Q: What does r²SCAN-D4//ωB97X-D3(BJ) give for the gas-phase dissociative electron attachment e⁻ + PCl2(OiPr) → PCl(OiPr)⁻ + Cl (remark: not checked against measurements)?
A: The thermochemical onset at 0 K is 2.61 eV.

Q: What does r²SCAN-D4//ωB97X-D3(BJ) give for the gas-phase ion-pair formation e⁻ + SiH2(OMe)2 → SiH2(OMe)⁺ + OCH3⁻ + e⁻ (remark: not checked against measurements)?
A: The thermochemical onset at 0 K is 10.46 eV.

Q: What does PBE0-D3(BJ)//ωB97X-D3(BJ) give for the gas-phase ion-pair formation e⁻ + Ti(NEtMe) → Ti⁻ + NEtMe⁺ (rearranged) + e⁻ (remark: not checked against measurements; a ground state's spin is unsure)?
A: The thermochemical onset at 0 K is 7.97 eV.

Task: estimate the r²SCAN-D4//ωB97X-D3(BJ) result for the gas-phase EI fragmentation pathway TiH$_{2}$Cl + e⁻ → TiHCl + H⁺ + 2e⁻ (remark: not checked against measurements).
Answer: thermochemical onset at 0 K 16.15 eV

Q: What does CCSD(T)//ωB97X-D3(BJ) give for the reaction GaH$_{3}$(AsH$_{3}$)(g) + e⁻ → GaH$_{2}$(AsH$_{3}$)⁺(g) + H(g) + 2e⁻ (remark: not checked against measurements)?
A: The thermochemical onset at 0 K is 9.41 eV.

Q: What does ωB97M-V//ωB97X-D3(BJ) give for the gas-phase ion-pair formation e⁻ + RuCp(SiH3)(CO)2 → Ru(SiH3)(CO)2⁺ (rearranged) + Cp⁻ + e⁻ (remark: not checked against measurements)?
A: The thermochemical onset at 0 K is 9.79 eV.

Task: estimate the PBE0-D3(BJ)//ωB97X-D3(BJ) result for the gas-phase dissociative ionization e⁻ + ZrCpH2 → ZrCpH + H⁺ + 2 e⁻ (remark: not checked against measurements).
Answer: thermochemical onset at 0 K 16.47 eV

Task: estimate the r²SCAN-D4//ωB97X-D3(BJ) result for the gas-phase dissociative electron attachment e⁻ + Al(NEt2)3 → Al(NEt2)2⁻ + NEt2 (remark: not checked against measurements).
Answer: thermochemical onset at 0 K 2.55 eV

Task: estimate the ωB97M-V//ωB97X-D3(BJ) result for the gas-phase dissociative electron attachment e⁻ + Zr(allyl)Cl3 → ZrCl3⁻ + allyl (remark: not checked against measurements; a ground state's spin is unsure).
Answer: thermochemical onset at 0 K 1.31 eV

Q: What does ωB97M-V//ωB97X-D3(BJ) give for electron ionization of gaseous Se(CF$_{3}$)$_{2}$ with neutral loss of Se(CF$_{3}$) to leave CF$_{3}$⁺ and 2 free electrons (remark: not checked against measurements)?
A: The thermochemical onset at 0 K is 11.63 eV.

Task: estimate the ωB97M-V//ωB97X-D3(BJ) result for the gas-phase dissociative ionization e⁻ + ZrCl(NMe2)2 → Zr(NMe2)2⁺ + Cl + 2 e⁻ (remark: not checked against measurements).
Answer: thermochemical onset at 0 K 10.94 eV

Task: estimate the r²SCAN-D4//ωB97X-D3(BJ) result for the fragmentation of an isolated FeI$_{2}$(CO)$_{4}$ molecule into FeI$_{2}$(CO)$_{3}$⁻ and CO upon electron attachment (remark: not checked against measurements).
Answer: thermochemical onset at 0 K -2.19 eV